Simulation summary

At the r2SCAN+rVV10//rev-vdW-DF2 level, H2_ads → 2 H_ads on Ir(211) (CH2CHCH2 precoverage = 1.8 nm⁻²) (1.09 nm² cell) (remark: the same calculation in rev-vdW-DF2 missed its lab check on clean surfaces' barriers; the saddle is mainly another motion than the bond's breaking; the clean surface's value is doubtful) shows a change in apparent activation energy relative to the clean surface, both measured from the gas phase of 0.08 eV. According to RPBE//rev-vdW-DF2, the reaction Ru(hfac)2(CO)2* → Ru(CF3C(O)CC(CF3)O)(hfac)(CO)2* + H* on Ru(0001) precovered with 3.8 NH per nm² (1.59 nm² cell, hfac: hexafluoroacetylacetonate) has a change in apparent activation energy relative to the clean surface, both measured from the gas phase of 0.69 eV. According to rev-vdW-DF2, the bond-breaking step SiH4* → SiH3* + H* on iodine-precovered molybdenum (110), 6.2 I nm⁻² (1.12 nm² cell) (remark: this method missed its lab check on clean surfaces' barriers; the saddle is mainly another motion than the bond's breaking; the clean surface's value is doubtful; it binds differently on the clean surface) has a change in apparent activation energy relative to the clean surface, both measured from the gas phase of 2.32 eV. At the RPBE//rev-vdW-DF2 level, the elementary step SiH4* → SiH3* + H* on the Si termination of TaSi2(10-12) at 7.9 nm⁻² Br precoverage (1.53 nm² cell) (remark: the layer has a lower arrangement that the search missed; the surface itself rearranges; the layer rearranges into a higher form than its reference, and a lower one may exist; may include a further rebuilding of the surface; getting through the layer probably has a higher barrier; it binds differently on the clean surface) shows a change in apparent activation energy relative to the clean surface, both measured from the gas phase of 1.98 eV. At the rev-vdW-DF2 level, the reaction Rh(CH2CHCHCH2)(Cp)* → Rh(cyclo[CCHCHCHCH])(CH2CHCHCH2)* + H* on Rh(211) precovered with 7.9 NH per nm² (1.78 nm² cell) (remark: this method missed its lab check on clean surfaces' barriers; it binds differently on the clean surface) shows a change in apparent activation energy relative to the clean surface, both measured from the gas phase of 3.14 eV. According to rev-vdW-DF2, the reaction SiH3Cl* → SiH2Cl* + H* on Si-terminated PtSi(011) (axes b < a < c) precovered with 3.8 CH3 per nm² (1.58 nm² cell) (remark: this method missed its lab check on clean surfaces' barriers; it binds differently on the clean surface) has a change in apparent activation energy relative to the clean surface, both measured from the gas phase of -0.14 eV. At the r2SCAN+rVV10//rev-vdW-DF2 level, the surface reaction SiH4* + Cl* → SiH3* + HCl* on an Ni/Si-terminated NiSi(111) slab precovered with 6.9 Cl adatoms per nm² (1.16 nm² cell) (remark: the same calculation in rev-vdW-DF2 missed its lab check on clean surfaces' barriers; the surface itself rearranges; DFT didn't follow the whole path; it binds differently on the clean surface) shows a change in apparent activation energy relative to the clean surface, both measured from the gas phase of 1.00 eV. According to rev-vdW-DF2, the reaction AlCl3* → AlCl2* + Cl* on Al-terminated RuAl(100) precovered with 1.9 chd per nm² (1.61 nm² cell, chd: 1,3-cyclohexadiene) (remark: this method missed its lab check on clean surfaces' barriers; the saddle has no imaginary mode on a rigid slab; the clean surface's cell may differ in width; the clean surface's value is doubtful) has a change in apparent activation energy relative to the clean surface, both measured from the gas phase of -0.11 eV. At the optB88-vdW//rev-vdW-DF2 level, the reaction AlH(CH3)2* → Al(CH3)2* + H* on Al/Ni-terminated NiAl(110) precovered with 1.2 iPr-amd per nm² (1.64 nm² cell, iPr-amd: N,N'-diisopropylacetamidinate) (remark: the same calculation in rev-vdW-DF2 missed its lab check on clean surfaces' barriers; the clean surface's cell may differ in width) shows a change in apparent activation energy relative to the clean surface, both measured from the gas phase of -0.03 eV. At the rev-vdW-DF2 level, the reaction Al(CH3)3* → Al(CH3)2* + CH3* on Al-terminated θ-CuAl2(001) precovered with 3.8 (Cp) per nm² (1.83 nm² cell) (remark: this method missed its lab check on clean surfaces' barriers; the barrier may be far too high, as the path may not begin at the reactant's lowest pose; the surface itself rearranges; the layer rearranges into a higher form than its reference, and a lower one may exist; the search may have missed a lower arrangement of the layer; it binds differently on the clean surface; the clean surface's cell may differ in width) shows a change in apparent activation energy relative to the clean surface, both measured from the gas phase of 1.59 eV. According to r2SCAN+rVV10//rev-vdW-DF2, the reaction SiH3N(CH3)2* → SiH2N(CH3)2* + H* on Si-terminated Mo3Si(110) precovered with 7.4 Br per nm² (1.35 nm² cell) (remark: the same calculation in rev-vdW-DF2 missed its lab check on clean surfaces' barriers; getting through the layer probably has a higher barrier; it binds differently on the clean surface) has a change in apparent activation energy relative to the clean surface, both measured from the gas phase of 2.72 eV. At the optB88-vdW//rev-vdW-DF2 level, the reaction SiH4* + Br* → SiH3* + HBr* on Si-terminated tetragonal MoSi2(112) precovered with 6.5 Br per nm² (1.24 nm² cell) (remark: the same calculation in rev-vdW-DF2 missed its lab check on clean surfaces' barriers; the layer has a lower arrangement that the search missed; the surface itself rearranges; the layer rearranges into a higher form than its reference, and a lower one may exist) shows a change in apparent activation energy relative to the clean surface, both measured from the gas phase of 1.29 eV. According to r2SCAN+rVV10//rev-vdW-DF2, the Ti(C6H6)2* → Ti(C6H6)* + C6H6* step on Si-terminated C54 TiSi2(111) at an H pre-coverage of 13.2 nm⁻² (1.82 nm² cell) (remark: the same calculation in rev-vdW-DF2 missed its lab check on clean surfaces' barriers; the layer has a lower arrangement that the search missed; the surface itself rearranges; counts from the reactant's rearranged layer; the search may have missed a lower arrangement of the layer; may include a further rebuilding of the surface; DFT didn't follow the whole path; the saddle is mainly another motion than the bond's breaking; it binds differently on the clean surface; the clean surface's value is doubtful) has a change in apparent activation energy relative to the clean surface, both measured from the gas phase of 0.38 eV. At the r2SCAN+rVV10//rev-vdW-DF2 level, the reaction H2* + Cl* → HCl* + H* on Co/Si-terminated CoSi(100) precovered with 8.5 Cl per nm² (1.17 nm² cell) (remark: the same calculation in rev-vdW-DF2 missed its lab check on clean surfaces' barriers; the barrier may be too high, as the path starts above the reactants' lowest state; the surface itself rearranges; the slab's lower magnetic state isn't used; it binds differently on the clean surface; the clean surface's value is doubtful) shows a change in apparent activation energy relative to the clean surface, both measured from the gas phase of 1.70 eV.